Formula	Symmetry	System	Functional	Remark	Formation energy [eV]
ZrTiGeSi3	C2221	neutral Zr vacancy, 36-atom cell, from the pure elements	r2SCAN+SOC	doubtful: it includes the strain energy of another functional's geometry	3.97
Cd3HgSe2Te2	Amm2, orthorhombic	neutral O at an interstitial site, 32-atom supercell, referenced to the pure elements	SevenNet-0 (machine-learned potential)	-	-0.33